Computed values

Au₂InZr₃(110) surface (space group P4/mmm), 8.7 Å thick | r²SCAN+SOC | density of states within about 0.2 eV of the Fermi level: 1.020 states/eV per atom
Zr3NbC2N2 (space group P-6m2), neutral C vacancy, 32-atom cell | r²SCAN-L | density of states within about 0.4 eV of the Fermi level: 0.316 states/eV per atom
RbMgBi (space group P4/nmm) | HISS | theoretical band gap: 1.14 eV
Cu₂O₄Y (space group C2/c), substitutional chlorine impurity at the oxygen site, substituted fraction x = 1/16 | PBEsol+DMFT | largest lasting moment of a d shell in the paramagnet: 0.683 μB | largest instantaneous moment of a d shell: 0.904 μB
Br₄Cl₂NiRb₂(101) surface (space group I4/mmm), 5.8 Å thick | DFT (PBEsol) | ionization potential: 5.88 eV
Ni₃Pt(101̄0) surface (space group R3̄m), 6.8 Å thick | HISS | work function: 4.68 eV
LN-type zinc metatitanate, substitutional tantalum impurity at the titanium site, substituted fraction x = 1/14 | r²SCAN+D3(BJ) | net spin moment of the cell: 1 μB | largest spin moment on one atom: 0.115 μB
C₄Hf₂NbTa (space group R3̄m), neutral vacant niobium site, 32-atom cell, chemical potentials of the pure elements | r2SCAN meta-GGA | formation energy: 6.69 eV